First-principles data

Compound	Space group	Method	Remark	Formation energy [eV/atom]
MgSiSb<sub>2</sub>	I-42d	r2SCAN meta-GGA	-	-0.12
Ga<sub>2</sub>PtRu	P4/mmm	LAK	-	-0.53
Ca4Zn	I4/m	DFT (PBEsol)	-	-0.08
Ba2MgO3	P-3m1	WC	-	-2.36
Zn<sub>2</sub>Cd<sub>2</sub>S<sub>3</sub>Te	R3m	DFT-LDA	-	-0.60
ordered Mg<sub>0.875</sub>Hg<sub>0.125</sub>O	Pmmm	PBEsol+D3	doubtful: it includes the strain energy of another functional's geometry	-2.45
CuAg<sub>2</sub>PSe<sub>4</sub>	I-4	MS-PBEl	-	-0.06
LuGeNO<sub>2</sub>	Imma	BLYP	doubtful: it includes the strain energy of another functional's geometry	-1.60
CuLi<sub>3</sub>Ni<sub>8</sub>	P-3m1	mBEEF	doubtful: it includes the strain energy of another functional's geometry	-0.02
Ga<sub>2</sub>AgCo<sub>2</sub>	P-3m1	r2SCAN meta-GGA	-	0.17
Zn<sub>2</sub>BaO<sub>3</sub>	Immm	DFT-LDA	-	-2.15
SnHgPbS<sub>3</sub>	P3m1	r2SCAN meta-GGA	-	-0.37
CoRuAu2	I-4m2	HSE06 hybrid DFT	-	0.14
VRu2Zn	P4/mmm	HSE06 hybrid DFT	-	-0.40
Al<sub>4</sub>InP<sub>4</sub>As	R3m	HSE06 hybrid DFT	-	-0.61
Ag<sub>2</sub>SrTe<sub>2</sub>	P-3m1	PET-OMAD-S (machine-learned potential)	-	-0.70